{"formula": "bare (110)-oriented tantalum surface", "case": "surface Ta atom (bonded to H and 10 Ta; level with the adsorbate-free surface's top heavy atom; one of 2 alike) beside reacted HCl (split into Cl (on Ta) and H (on Ta)), adsorbed at an areal density of 0.81/nm²", "xc": "PBEsol ΔSCF on r2SCAN+rVV10 geometries", "remark": "other products may be lower", "Fermi-referenced Ta 4f7/2 XPS binding energy calibrated to a single measured peak [eV]": 21.90, "binding energy offset of the tantalum 4f7/2 photoemission peak from the substrate's own peak [eV]": 0.34}
{"formula": "La dissolved interstitially in amorphous silicon nitride SiN:H with 20% H", "case": "for q = +3, averaged over cells with only the lowest-energy site of each counted", "xc": "DFT-r2SCAN", "remark": "this method missed its lab check; the glass is a bond-switching model; the guest binds to a flaw of the glass in some cells", "nearest-neighbor distance of La [angstrom]": 2.51}
{"formula": "wurtzite aluminum nitride", "sg": "P63mc, No. 186", "case": "C at an interstitial site (C(i)), q = -2", "xc": "DFT-PBEsol", "remark": "from a small supercell, whose images affect the defect strongly", "C–Al distance (4th nearest Al atom) [angstrom]": 2.02, "spring constant along the line from carbon to the 4th closest aluminum atom [eV/Å²]": 5.7}
{"formula": "gas-phase ligand exchange Cu(hfac)(vtms) + AlH3 → CuH(vtms) + AlH2(hfac)", "case": "hfac: hexafluoroacetylacetonate, vtms: vinyltrimethylsilane, SiC5H12", "xc": "r2SCAN-D4//ωB97X-D3(BJ)", "remark": "not checked against measurements", "ΔHr(T = 298 K) [kJ/mol]": -58.8}
{"formula": "the gas-phase dissociative ionization e⁻ + In(NCO) → In + NCO⁺ + 2 e⁻", "xc": "PBE0-D3(BJ)//ωB97X-D3(BJ)", "remark": "not checked against measurements", "thermodynamic threshold (T = 0 K) [eV]": 15.85}
{"formula": "aqueous species Ru(C7H5O2)(H2O)5²⁺", "case": "octahedral, doublet, ligand bound by 1 carboxyl O; ligand, in any protonation state: benzoate", "xc": "B3LYP-D4/C-PCM with 12 explicit outer waters", "average Ru–O(carboxyl) bond length [angstrom]": 2.013, "mean ruthenium–oxygen distance for inner-sphere water ligands [angstrom]": 2.064, "hydrogen-bond number NHB (donor: solute, acceptor: outer waters)": 9, "total number of HBs accepted from the outer solvating waters": 3}
{"formula": "β-Si3N4(0001) surface terminated with 6.0 NH2 and 6.0 NH per nm²", "case": "gain peak (mostly the scissor of NH2 bonded to Hf and Si; the higher in wavenumber of 2 such) in the infrared difference spectrum (after less before, reacting groups only, field normal to the surface, 20 cm-1 line width) of the step N-H* + Hf(OMe)4 → N-Hf(OMe)3* + MeOH, 1.5 nm² supercell", "xc": "r2SCAN+rVV10", "remark": "such values missed their lab check in r2SCAN+rVV10; the product may have lower forms", "harmonic frequency [cm-1]": 1588}
{"formula": "gas-phase bond fission of BH3(PH3) yielding BH2(PH3) + H", "xc": "CCSD(T)//ωB97X-D3(BJ)", "remark": "not checked against measurements", "0 K bond dissociation energy [eV]": 3.91}
{"formula": "m-hafnium oxide", "case": "H at an interstitial site (H(i)), overall spin moment 0 μB when the defect charge is +1, 1 μB when it is 0, metastable arrangement when it is 0", "xc": "DD-r2SCAN", "remark": "one charge is never the lowest (negative U); such values missed their lab check", "structural relaxation energy of the q = +1 state from the atomic positions of the q = 0 state [eV]": 1.11, "HR factor, q = +1, starting at the q = 0 geometry": 28, "effective harmonic phonon energy of the q = +1 potential energy curve in the +1/0 configuration coordinate diagram [meV]": 33, "effective harmonic phonon energy of the q = 0 potential energy curve in the +1/0 configuration coordinate diagram [meV]": 31}
{"formula": "free-standing (-101) slab of monoclinic (P21/c) ZrO2 with 8 cation layers", "case": "bare 1×2 slab", "xc": "r2SCAN+rVV10", "remark": "the same calculation in HSE06 missed its lab check; the k-mesh can miss a band edge", "mean bulk-based ionization potential (IP) of the top and bottom surfaces [eV]": 6.67}
{"formula": "amorphous InGaZnO4 of low density (5.53 g/cm³)", "case": "In atom (bonded to 5 O and 1 H; to 5 O without the defect; 1.94 Å from the defect) at interstitial H (charge -1; as H on metal; nearest metals Zn at 1.8 Å, In at 1.9 Å, Zn at 2.5 Å, Ga at 2.8 Å and In at 3.1 Å)", "xc": "LAK on r2SCAN geometries", "remark": "such values missed their lab check, which had only other elements; a learned potential made the glass; usually not the lowest form at this charge", "¹¹⁵In NMR quadrupolar coupling parameter C_Q [MHz]": -183}
{"formula": "single W atom on freestanding 1T-HfS2 monolayer with two S vacancies at nearest sites on opposite faces", "xc": "r2SCAN+rVV10", "remark": "this method missed its lab check", "binding energy at the most stable site, relative to the free atom (positive = bound) [eV]": 5.22, "saddle-point energy for permeation relative to the free atom [eV]": -3.80, "energy relative to bulk W at its deepest site [eV]": 3.14, "energy of the penetration transition state referenced to bulk W [eV]": 4.56, "energy of the most strongly bound site measured from the adatom state on the pristine sheet [eV]": -0.89, "transition-state energy for passing through the sheet, relative to an adatom on the pristine sheet [eV]": 0.52}
{"formula": "H_i in a-In-Ga-Zn-O (In:Ga:Zn = 3:2:1)", "case": "averaged over O sites with 2 In + 2 Zn neighbours", "xc": "DFT-r2SCAN", "remark": "a learned potential made the glass; not checked against measurements", "energy relative to the mean O site, charge state +1 [eV]": -0.05}
{"formula": "amorphous Si36O75H6 cell representing SiO2 with one OH per six silicon atoms", "case": "reaction Si-OH + NH3 → Si-NH2 + H2O of one molecule with one Si-OH bond, at a representative 1.61 Å Si–O bond, with the attacked Si coordinated by 4 O, and the leaving O by 1 H and 1 Si at 125° to that bond", "xc": "transition-state theory on r2SCAN+rVV10", "remark": "not checked against measurements; the glass is a bond-switching model; no tunnelling or back reaction", "log10(A/s⁻¹) at 900 °C (ZPE term included in A)": 14.0}
{"formula": "amorphous phase of In-Ga-Zn-O with 1:1:2 cation stoichiometry", "case": "O atom (bonded to 1 In and 2 Zn; 3.21 Å from the defect) at an O vacancy holding one H (charge +1; as H on metal; the missing O was bonded to 1 In, 1 Ga and 2 Zn; nearest metals Zn at 2.0 Å, Zn at 2.0 Å, In at 2.2 Å, Ga at 2.5 Å and Zn at 3.4 Å)", "xc": "HSE06 on r2SCAN geometries", "remark": "such values missed their lab check; a learned potential made the glass", "¹⁷O NMR quadrupolar coupling parameter C_Q [MHz]": 4.00}
{"formula": "*CH2C + *O → *CHC + *OH on Mo(110)", "xc": "RPBE//rev-vdW-DF2", "remark": "only an estimate, as no saddle converged", "activation energy Ea (reference: reactants adsorbed separately) [eV]": 1.13}